Q: What does r2SCAN+rVV10 give for NH adsorbed on bare CoSi2(111), ending in a Si-Co-Si trilayer (coverage 0.91 per nm², intact) (remark: a bond of the surface opens)?
A: The shortest bond from adsorbate N to surface Si is 1.95 Å and the largest change in N-H bond length on adsorption is -0.017 Å.